Calculated properties

With PBE+D3, we obtain for trigonal Pb3SnGe2P6 in P31m (remark: doubtful: it includes the strain energy of another functional's geometry) a mixing enthalpy with respect to P3m1 PbSnP2 and P3m1 PbGeP2 of -3.820 meV/atom.